Simulation summary

| Compound | Symmetry | Functional | Remark | Result |
|---|---|---|---|---|
| apatite-type NaSr3Y(PO4)3F | P-3 | r²SCAN | - | first-order pressure coefficient of the electronic gap 73.6 meV/GPa; calculated dE_g/d ln V -6.03 eV; calculated derivative of the smallest direct gap with respect to ln V -6.05 eV; hydrostatic bulk modulus 81.9 GPa |
| Au7ZnIn2Sb2 | I4/mmm | r²SCAN | - | DOS(E_F) 0.36 per eV per atom |
| AgBi2RuO8 | Cmmm | r²SCAN | metallic, and in good metals electrons carry most of the heat | Pugh ratio (K/G) 2.69; longitudinal sound velocity 5.24 km/s; transverse acoustic velocity 2.61 km/s; mean sound speed 2.93 km/s; Debye characteristic temperature 371 K; minimum phonon thermal conductivity 1.1 W/m·K |
| MgVCoRu | F-43m | r²SCAN | - | electron occupation of the 3d subshell per vanadium atom 3.9; centroid of the occupied V 3d PDOS (E_F = 0) -2.30 eV; electron occupation of the 3d subshell per cobalt atom 7.9; centroid of the occupied Co 3d PDOS (E_F = 0) -1.88 eV; electron occupation of the 4d subshell per ruthenium atom 7.7; centroid of the occupied Ru 4d PDOS (E_F = 0) -2.65 eV |
| Ni2VGe | P21/m | r²SCAN | - | C11 304 GPa; C12 137 GPa; C13 102 GPa; C22 263 GPa; C23 156 GPa; C33 163 GPa |
| Pd6Pt5In | Cmmm | r²SCAN | - | product of resistivity and electron mean free path along the least favourable axis 9.60 ×10⁻¹⁶ Ω m² |
| TiNiP | P21/m | r²SCAN | - | interband contribution to ε_2 at 3 eV 15; interband contribution to ε_2 at 5 eV 8.1 |
| Nd5Fe2B6 | R-3m | r²SCAN | - | bulk modulus 77 GPa |
| Ba12Ag6Au | R-3 | r²SCAN | - | electron occupation of the 5p subshell per barium atom 6.0; centroid of the occupied Ba 5p PDOS (E_F = 0) -14.76 eV; electron occupation of the 4d subshell per silver atom 9.9; centroid of the occupied Ag 4d PDOS (E_F = 0) -5.13 eV; electron occupation of the 5d subshell per gold atom 9.8; centroid of the occupied Au 5d PDOS (E_F = 0) -5.15 eV |
| Sc2GaB2 | Cmmm | r²SCAN | - | ħω_p (intraband, unscreened) 4.07 eV; lowest principal unscreened plasma frequency 3.34 eV; lowest plasmon energy 17.83 eV; absorptance averaged over the solar spectrum in the opaque limit 49 %; visible light transmittance of a 10 nm film 31 %; spectral extent of optical hyperbolicity 0.00 eV |
| C12H16N2NiO8 | P-1 | r²SCAN+rVV10 | - | calculated band gap 2.43 eV |
| Y3Pd5 | Cmcm | r²SCAN | - | bulk modulus 107 GPa |